## non-crystalline SiO<sub>2</sub> with 4.1 surface OH groups per square nanometer, reaction [C2H3O2]* + HfCpCl3 → Cl* + [C2H3O2]Hf(C5H5)Cl2 (HfCpCl3 = trichloro(cyclopentadienyl)hafnium) at a full inhibitor layer of acetic acid (bound by AcOH + OH* → C2H3O2* + H2O; 3.4 per nm²), less one molecule per cell,, 1.45 nm² cell
r2SCAN+rVV10 results
remark: an unconfirmed saddle; one patch of a glass that a learned potential made; the slab has a lower form
QTAIM charge of the reacting Si atom at the transition state: 3.30 e
QTAIM charge of the reacting O atom at the transition state: -1.41 e
QTAIM charge of the reacting Hf atom at the transition state: 2.40 e
QTAIM charge of the reacting Cl atom at the transition state: -0.67 e

## β-Si3N4(0001) with 6.0 NH2 and 6.0 NH per nm², reaction N-SiH2(NEt2)* + NH3 → N-SiH2(NH2)* + HNEt2 (co-reactant's ligand exchange; following N-H* + SiH2(NEt2)2 → N-SiH2(NEt2)* + HNEt2; the grafted Si is bonded to one NH of the surface), 1.50 nm² cell
r2SCAN+rVV10 results
q<sub>B</sub>(reacting Si, TS): 3.00 e
q<sub>B</sub>(reacting H, TS): 0.50 e

## 4H-SiC(0001) with hydrogen surface termination, reaction NH2(g) + H* → NH3(g) (abstraction by a radical) at a surface Si atom, 0.98 nm² cell
r2SCAN+rVV10 results
remark: charges from the smooth valence density
net charge on the reacting Si atom from Bader analysis of the transition state: 2.63 e
net charge on the reacting H atom from Bader analysis of the transition state: -0.49 e
net charge on the reacting N atom from Bader analysis of the transition state: -0.88 e